{"compound": "Si(111) with a full layer of H, one on each top Si atom", "system": "etch step (*Si)2SiCl2 + HCl(g) → (*Si)SiCl3 + *SiH (HCl breaking the Si-Si back bond; once the site has reacted with 1 HCl), 1.15 nm² cell", "method": "transition-state theory on r2SCAN+rVV10", "remark": "this method missed its lab check on barriers", "log10 of the rate per vacant site in s⁻¹ for barrier crossing from the gas phase, 1 Torr and 25 °C": -22.0, "log10 of the rate per vacant site in s⁻¹ for barrier crossing from the gas phase, 1 Torr and 250 °C": -11.4, "log10 of the rate per vacant site in s⁻¹ for barrier crossing from the gas phase, 1 Torr and 600 °C": -5.6, "common logarithm of the elementary-step rate constant in s⁻¹ at 25 °C, referenced to the adsorbed state": -15.8, "common logarithm of the elementary-step rate constant in s⁻¹ at 250 °C, referenced to the adsorbed state": -4.0}